Simulation summary

r2SCAN (on a learned potential's structures, which DFT didn't relax again where its forces were small, with any size correction from that potential's own relaxations) gives Ho5Rh2O12 (space group C2/m) (ion: Li, by: interstitial, directions: 1) a lithium interstitial migration energy along the most favorable pathway of 1.89 eV.